Computed values

According to hybrid DFT (HSE06), magnesium- and zirconium-codoped wurtzite GaN, with 8.33% and 8.33% of cation sites occupied, respectively (stress-free, one quasi-random Ga40Mg4Zr4N48 cell, single domain) (remark: the same calculation in r2SCAN+rVV10 missed its lab check) has a d33 of 5.3 pm/V, a d31 of -2.3 pm/V, a d15 of -3.3 pm/V and a d33,f with in-plane substrate clamping, along c of 3.84 pm/V.